Calculated properties

A neutral Ga vacancy in Ti3GaN2 (P63/mmc) (48-atom cell) was studied in r²SCAN, where its D(E) averaged from about 0.4 eV below to about 0.4 eV above E_F equals 0.532 states/eV per atom.

monoclinic HfMo4N8W3 (No. 6) was studied in GGA-PBEsol, where its D(E) averaged from about 0.4 eV below to about 0.4 eV above E_F equals 0.387 states/eV per atom.

Within r²SCAN, a neutral Rh vacancy in HfRhNi2 (P4/mmm) (32-atom cell) is found to have a D(E) averaged from about 0.4 eV below to about 0.4 eV above E_F of 0.535 states/eV per atom, a spin polarization around the Fermi energy of -43.23 %, a M_tot per cell of 4.158 μ_B and a largest atomic spin magnetic moment of 0.299 μ_B.

Within mBEEF, tetragonal FeGaMn2 (No. 123) is found to have a D(E) averaged from about 0.4 eV below to about 0.4 eV above E_F of 0.705 states/eV per atom, a spin polarization around the Fermi energy of 22.54 % and a largest atomic spin magnetic moment of 2.875 μ_B.

monoclinic AsGa3NP (No. 8) was studied in HSE, where its D(E) averaged from about 0.4 eV below to about 0.4 eV above E_F equals 0.008 states/eV per atom.

Within HSE, a neutral Cu vacancy (site 4 of 4) in MgY3Cu8 (Cm) (36-atom cell) is found to have a D(E) averaged from about 0.4 eV below to about 0.4 eV above E_F of 0.480 states/eV per atom.

cubic AlSnV6 (No. 200) was studied in HISS, where its D(E) averaged from about 0.4 eV below to about 0.4 eV above E_F equals 0.900 states/eV per atom.

Within r²SCAN, tetragonal Nb2Pd9Y (No. 139) is found to have a D(E) averaged from about 0.4 eV below to about 0.4 eV above E_F of 0.412 states/eV per atom.

A neutral Al-on-Nb antisite (next to 3 Al, 6 Co, 6 Mn and 1 Nb) in Nb3Mn5Co3Al (P3m1) (36-atom cell) was studied in GGA-PBEsol, where its D(E) averaged from about 0.4 eV below to about 0.4 eV above E_F equals 1.196 states/eV per atom, its spin polarization around the Fermi energy equals -2.08 % and its largest atomic spin magnetic moment equals 0.694 μ_B.

A neutral native Al interstitial in tetragonal Al3Sc12Ti (No. 123) (calculated in a cell of 32 atoms) was studied in rMS-RPBEl, where its D(E) averaged from about 0.4 eV below to about 0.4 eV above E_F equals 1.206 states/eV per atom.

A neutral Hf antisite on the Pt site in tetragonal HfNiPtZn (No. 119) (calculated in a cell of 32 atoms) was studied in HSE12, where its D(E) averaged from about 0.4 eV below to about 0.4 eV above E_F equals 0.336 states/eV per atom.

Within optB86b-vdW, IrWO5 (Amm2) is found to have a D(E) averaged from about 0.4 eV below to about 0.4 eV above E_F of 0.282 states/eV per atom.